Q: What does HSE12s give for Zr4Ni7PdSb4 in P-6m2 (dopants close together) (remark: doubtful: it includes the strain energy of another functional's geometry)?
A: The pair interaction energy E_int (negative values indicate attraction) is -0.006 eV.

Q: What does SevenNet-l3i5 (machine-learned potential) give for Tl4NiPtBr8 in I4/mmm?
A: The K_0 is 12 GPa.

Task: estimate the HSE06 result for Cl_S (site 1 of 3) in BaCaGeS4 in P21/m (site fraction 1/16).
Answer: energy of substitution 0.3 eV

Task: estimate the PBEsol result for Au_Ta (12-fold site) in Ta3B2 in P4/mbm (site fraction 1/18).
Answer: average DOS within approximately ±0.4 eV of the Fermi level 0.296 states/eV per atom